We ran HSE06 on Ca2Ti3O8 in R-3m and found that its calculated band gap Eg is 4.03 eV.
When HoRh3O6 in C2/m is calculated with HSE06 (remark: 4f levels left out), the calculated band gap Eg is 3.31 eV.
When Cu12Ti5O16 in I23 is calculated with an optimally tuned hybrid with spin-orbit coupling, the calculated band gap Eg is 4.44 eV.
We ran HSE06 on α-GdB3O6 and found that its calculated band gap Eg is 7.27 eV.